vdW-DF predicts that Hf$_{2}$MoS$_{3}$Te$_{3}$ (Cm, #8) has a theoretical band gap E$_{g}$ of 0.00 eV.
hybrid DFT (HSE06) gives a 2D form of HfVS$_{3}$Se (remark: doubtful: this k-mesh is coarse for a metal) a WF of 5.67 eV.
DFT (PBE) gives BiTaCl$_{8}$ (P2, #3) an average electron effective mass of 2.29 m_0.
DFT (PBE) gives In$_{4}$Al$_{2}$As$_{3}$Sb$_{3}$ (Cm, #8) a mean atomic volume of 30.6 A^3/atom.